Calculated properties

Compound  Space group  Case  Functional  Remark  Result
ordered Be₂Zn₀.₅Cd₀.₅Se₃  P1, #1  -  rSCAN  doubtful: it includes the strain energy of another functional's geometry  formation energy -0.9 eV/atom
Ra₂AsI  R3̄m, #166  -  rev-vdW-DF2  -  lowest optical phonon at the zone centre (negative if imaginary) 52.59 cm⁻¹
Ta-Cr-Fe compound Ta₂CrFe  Fm3̄m, #225  +3% biaxial strain in the (001) plane  HSE06  -  density of states within about 0.2 eV of the Fermi level 0.189 states/eV per atom; mean Fermi velocity 4.885 10⁵ m/s; energy relative to the unstrained cell 42.17 meV/atom; mean in-plane stress, positive in tension 15.08 GPa
PbAl₂Si₂O₈  P3̄, #147  -  r2SCAN  -  formation energy -2.9 eV/atom
AlB2-type ZrB₂  -  -2.4% uniaxial strain along [1-100]  PBEsol  without LO-TO splitting  highest zone-center phonon 855 cm-1
Ti-Fe-Co-Au compound TiFe₂Co₂Au  Imm2, #44  +2% biaxial strain in the (001) plane  EAM (force field)  -  volume 13 Å³/atom
K₂SnBr₄ (potassium tin bromide)  C2/m, #12  -  PBEsol  -  static dielectric constant 15
ordered MgCdSnSe₂.₅S₀.₅  Cm, #8  -  HSE06  -  theoretical band gap 0.7 eV